Computed values

loss of one H atom from adsorbed CH3CH2C to the Si/Ti-terminated Ti5Si3(0001) surface, leaving CH3CHC* and H*; rev-vdW-DF2 (remark: the program warned about an electronic state; the barrier may be too low, as DFT didn't follow the whole path); breaking C-H bond distance at the TS 1.83 Å; magnitude of the imaginary frequency at the transition state in the rigid-slab approximation 453 1/cm; Bader charge on the adsorbate in the transition state (net) -1.44 e; ΔZPE‡ (forward) -0.16 eV